DFT results

Within HSE06 hybrid DFT, La on the Ba site (LaBa) in BaCaCdAs$_2$ [Cmc2$_1$] (site fraction 1/6) is found to have a calculated widest gap near the Fermi level of 1.187 eV and a calculated gap between filled and empty levels of 0.000 eV. Ir on the Si site (IrSi) in reidite (zirconium silicate) [I4$_1$/a] (Ir doping level: 25%) was studied in DD-r²SCANH (remark: doubtful), where its calculated widest gap near the Fermi level equals 2.546 eV. As measured, undoped ZrSiO4 (body-centred tetragonal, I41/amd) has a band gap of 6.5 eV (approximate experimental value). Bi substituting for Sc in Sc4C3 [I-43d] (1 in 16) was studied in PBE0, where its calculated widest gap near the Fermi level equals 1.905 eV and its calculated gap between filled and empty levels equals 1.905 eV. Within HSE06 hybrid DFT, CdHgZn3Te5 [Cm] is found to have a calculated widest gap near the Fermi level of 1.161 eV and a calculated gap between filled and empty levels of 1.161 eV. Within SCAN, Te substituting for Al in zinc-blende AlP [F-43m] (3.7% Te) (remark: doubtful) is found to have a calculated widest gap near the Fermi level of 0.394 eV. In the lab, undoped AlP (F-43m) shows a band gap of 2.43 eV. A neutral Se vacancy (next to 1 Sc and 3 Zn) in ScInZnSe3 [P21/m] (24-atom cell) was studied in HSE06 hybrid DFT, where its calculated widest gap near the Fermi level equals 1.829 eV and its calculated gap between filled and empty levels equals 1.829 eV. Within HSE06 hybrid DFT, Pt on the Ir site (PtIr) in Ca$_2$IrNiO$_6$ [C2/m] (site fraction 1/4) is found to have a calculated widest gap near the Fermi level of 0.333 eV, a calculated gap between filled and empty levels of 0.173 eV, a net spin moment of the cell of 13 μB and a largest spin moment on one atom of 1.748 μB. Within HSE06+D3(BJ), vanadium on the Ta site in Ta$_2$W$_2$O$_{11}$ [R$\bar{3}$m] (site fraction 1/4) is found to have a calculated widest gap near the Fermi level of 2.651 eV and a calculated gap between filled and empty levels of 2.651 eV. Within r²SCAN+D3(BJ)-ATM, S substituting for O in VOF2 [Pnn2] (1 in 8) is found to have a calculated widest gap near the Fermi level of 0.673 eV and a calculated gap between filled and empty levels of 0.673 eV. Within HISS, a neutral Se vacancy defect (VSe) (site 1 of 3) in CaSn$_4$Se$_5$ [Immm] (supercell size: 30 atoms) (remark: doubtful: the k-mesh, or the interpolation on it, may be too coarse) is found to have a calculated widest gap near the Fermi level of 0.420 eV and a calculated gap between filled and empty levels of 0.420 eV. Ga substituting for C in CSiO4 [P21] (1 in 4) was studied in HSE06 hybrid DFT, where its calculated widest gap near the Fermi level equals 5.297 eV, its calculated gap between filled and empty levels equals 1.760 eV, its net spin moment of the cell equals 1 μB and its largest spin moment on one atom equals 0.587 μB. Within HSE12s, Ge on the Zn site (GeZn) in ZnN$_6$ [P1] (site fraction 1/4) is found to have a calculated widest gap near the Fermi level of 4.158 eV and a calculated gap between filled and empty levels of 4.158 eV. C on the N site (CN) (next to 3 Ga and 1 In) in ordered In$_{0.5}$Ga$_{0.375}$Al$_{0.125}$N [Cmm2] (site fraction 1/16) was studied in r²SCAN+D4, where its calculated widest gap near the Fermi level equals 0.651 eV and its calculated gap between filled and empty levels equals 0.000 eV. Within MS1, a neutral Ag vacancy defect (VAg) in BaLaAgS$_3$ [C2/m] (supercell size: 36 atoms) is found to have a calculated widest gap near the Fermi level of 1.578 eV and a calculated gap between filled and empty levels of 0.000 eV. Within HSE06+D3, Br on the I site (BrI) (site 2 of 2) in strontium iodide [R$\bar{3}$m] (site fraction 1/16) is found to have a calculated widest gap near the Fermi level of 4.828 eV and a calculated gap between filled and empty levels of 4.828 eV. Pb substituting for As (3-fold site) in Cd2GeAs4 [Pnma] (1 in 16) was studied in HSE06 hybrid DFT (remark: doubtful: the k-points may have missed a band edge, or a crossing of bands), where its calculated widest gap near the Fermi level equals 0.689 eV and its calculated gap between filled and empty levels equals 0.000 eV. Cs3Li2Br5 [Imm2] was studied in DD-PBE0, where its calculated widest gap near the Fermi level equals 7.019 eV and its calculated gap between filled and empty levels equals 7.019 eV. Within TASK, a neutral Sn vacancy in HfSnTe4 [Cmc21] (36-atom cell) is found to have a calculated widest gap near the Fermi level of 0.788 eV and a calculated gap between filled and empty levels of 0.000 eV. Within DD-RSH-CAM, Ge$_4$Si$_3$ [Cm] is found to have a calculated widest gap near the Fermi level of 0.981 eV and a calculated gap between filled and empty levels of 0.981 eV. Within HSE06 hybrid DFT, As on the Te site (AsTe) (site 1 of 7) in Cd$_4$Hg$_3$Te$_7$ [Cm] (site fraction 1/21) is found to have a calculated widest gap near the Fermi level of 0.577 eV and a calculated gap between filled and empty levels of 0.000 eV. Within r²SCAN+rVV10, Ni on the Cu site (NiCu) in spinel GeCu$_2$O$_4$ [I4$_1$/amd] (site fraction 1/8) (remark: not the ground state) is found to have a calculated widest gap near the Fermi level of 0.746 eV and a calculated gap between filled and empty levels of 0.746 eV. Within PBEsol0, a neutral Se vacancy defect (VSe) in ordered GeSe$_{0.25}$Te$_{0.75}$ [Cm] (supercell size: 32 atoms) (remark: doubtful) is found to have a calculated widest gap near the Fermi level of 0.844 eV and a calculated gap between filled and empty levels of 0.844 eV. Ga substituting for Al (site 5 of 5) in Al5P4Sb [Cm] (1 in 25) was studied in DFT-LDA, where its calculated widest gap near the Fermi level equals 0.604 eV and its calculated gap between filled and empty levels equals 0.604 eV. Within r²SCAN+D4, Ag$_2$AlBS$_4$ [I$\bar{4}$] is found to have a calculated widest gap near the Fermi level of 2.610 eV and a calculated gap between filled and empty levels of 2.610 eV.